DFT results

## tetragonal Ag2CdGeS4 in I-4, biaxially strained by +2.25% in the (001) plane, cell otherwise fixed
DFT-PBEsol results
theoretical Eg^dir: 0.594 eV
observed: unstrained Ag2CdGeS4 (orthorhombic, Pna2_1, Pna21): band gap = 2.32 eV

## orthorhombic B3NP2 in Imm2, +3% uniaxial strain parallel to [010]
GLLB-SC results
theoretical Eg^dir: 1.358 eV